AlZn2SbTe2 (Imm2, no. 44) was studied in HSE06, where its computed smallest valence-to-conduction band separation at the same k-point equals 2.25 eV.

Within vdW-DF-cx, Ga3InSe3S (P3m1, no. 156) is found to have a computed smallest valence-to-conduction band separation at the same k-point of 0.80 eV.

Experiment gives AgGaS2 (I-42d) a band gap of 2.73 eV (chalcopyrite, 300 K) and a density of 4.72 g/cm³ (chalcopyrite, X-ray). chalcopyrite silver thiogallate (I-42d, no. 122) was studied in HSE06, where its computed smallest valence-to-conduction band separation at the same k-point equals 2.23 eV, its theoretical density equals 4.61 g/cm3 and its energy above the lowest-energy combination of other phases equals -90 meV/atom.

Within HSE06, HfCuTlSe3 (Cmcm, no. 63) is found to have a computed smallest valence-to-conduction band separation at the same k-point of 1.34 eV, a theoretical density of 7.83 g/cm3 and an energy above the lowest-energy combination of other phases of -11 meV/atom.

InNi2Zr2Sb (P-4m2, no. 115) was studied in HSE06, where its computed smallest valence-to-conduction band separation at the same k-point equals 0.20 eV.

TlNbWO6 (Imma) was studied in HSE06, where its computed smallest valence-to-conduction band separation at the same k-point equals 4.30 eV.

Within HSE06, GaIBr4Cl4 (P1, no. 1) is found to have a computed smallest valence-to-conduction band separation at the same k-point of 2.96 eV.

RbYHgS3 (P21/m) was studied in r2SCAN+rVV10, where its computed smallest valence-to-conduction band separation at the same k-point equals 2.76 eV.